Simulation summary

formula & space group & experiment & method & remark & theoretical band gap [eV] \\
\hline
CrCs₂Cu₃F₁₂ & R-3m, rhombohedral & - & HSE06 hybrid DFT & - & 0.0 \\
C₁₀H₁₀OS & P-1, triclinic & - & HSE06 hybrid DFT & - & 4.8 \\
CeI₂O₂Pm & P4mm, tetragonal & - & r2SCAN+rVV10 & 4f levels left out & 0.6 \\
CaHf₁₅O₃₁ & P1, triclinic & - & HSE06 hybrid DFT & - & 4.9 \\
CeGa2 & P6/mmm & band gap 0 eV (AlB2 type, a metal, no gap) & r2SCAN meta-GGA & - & 0.0 \\
AsBiCs₄Cu₂ & Amm2, orthorhombic & - & HSE06 hybrid DFT & - & 1.6 \\
H₂Li₃O₉P₂V & C2/m, monoclinic & - & HSE06 hybrid DFT & - & 3.5 \\
BrF₂KPd & Cmcm, orthorhombic & - & HSE06 hybrid DFT & - & 0.0 \\
InP₂RbSe₇ & C2, monoclinic & - & r2SCAN+rVV10 & - & 1.6 \\
Ca2CeThN4 & P2/m & - & r2SCAN meta-GGA & - & 1.4 \\
B₄TaW₃ & Pmm2, orthorhombic & - & r2SCAN meta-GGA & - & 0.0 \\
NpO₈Pu₃Rb₄ & R-3m, rhombohedral & - & HSE06 hybrid DFT & - & 1.6 \\
AlBa₂CeS₅ & Cmc2₁, orthorhombic & - & HSE06 hybrid DFT & - & 2.6 \\
Ca2AuP & R-3m & - & r2SCAN+rVV10 & - & 0.4 \\
Cs3NaZn2F9 & P-3m1 & - & HSE06 hybrid DFT & - & 0.0 \\
Sr6Sb2PSe & P21/c & - & r2SCAN+rVV10 & - & 0.0 \\
Sr2YCu2NiO7 & Ima2 & - & r2SCAN+U & - & 1.2 \\
Sr2Si & P63/mmc & - & r2SCAN meta-GGA & - & 0.0 \\
Ba₂La₃NbO₁₅Ti₃ & P3c1, trigonal & - & HSE06 hybrid DFT & - & 4.3 \\
BaCuSn₂ & Cmcm, orthorhombic & - & r2SCAN meta-GGA & - & 0.0 \\
BaInP & P3m1, trigonal & - & HSE06 hybrid DFT & - & 0.8 \\
Au₄InMg₃ & P4/mmm, tetragonal & - & r2SCAN meta-GGA & - & 0.0 \\
Al₂LiPt & Fm-3m, cubic & - & r2SCAN meta-GGA & - & 0.0 \\
RbOsH2Br8 & P-1 & - & HSE06 hybrid DFT & - & 1.6 \\
AtHORa₂ & C2/m, monoclinic & - & HSE06 hybrid DFT & - & 3.6 \\
F₆GaLiMn & P-31c, trigonal & - & HSE06 hybrid DFT & - & 5.6 \\
BiNaO₈S₂ & P2₁/m, monoclinic & - & r2SCAN meta-GGA & - & 4.9 \\
Br₈Cu₂KOs & P-1, triclinic & - & r2SCAN+U+rVV10 & - & 0.1 \\
CoO₆PbSe₂ & Pna2₁, orthorhombic & - & HSE06 hybrid DFT & - & 4.0 \\
Cl₅RbU & C2/c, monoclinic & - & r2SCAN+U & - & 2.0 \\
C₉H₁₄Cl₆N₂O₄ & P2₁, monoclinic & - & HSE06 hybrid DFT & - & 5.7 \\
CsMnP & P4/nmm, tetragonal & - & r2SCAN+rVV10 & - & 0.9 \\